{"compound": "sapphire (Al2O3)", "system": "vacancy on the oxygen sublattice neighboring carbon substituting for oxygen (V_O–C_O), charge -1, spin 1/2, about C1 symmetry, nucleus: Al with 4 O at 1.82 to 2.04 Å and 1 C at 1.88 Å, 3.63 Å from the atom with the most spin", "method": "hybrid DFT (HSE06)", "remark": "the isotropic part lacks core polarization", "a_iso(²⁷Al) [MHz]": -24.7, "²⁷Al dipolar hyperfine coupling b (A∥ = a_iso + 2b) [MHz]": 4.04}